DFT results

NbV (space group Pm-3m)
functional: DFT-r2SCAN
density: 7.44 g/cm³
energy above competing phases: 77 meV/atom
cohesive energy: 5.52 eV/atom
states at Fermi level: 1.57 per eV per atom

Li16Fe8CrB7O32 (space group P1)
functional: r2SCAN+U
volume: 9.6 Å³ per atom

CaSbO3 (space group P2_1/c)
functional: DFT-HSE06
formation energy: -2.02 eV per atom

ThPtGa3 (space group I4mm)
functional: DFT-r2SCAN
volume: 19.4 Å³ per atom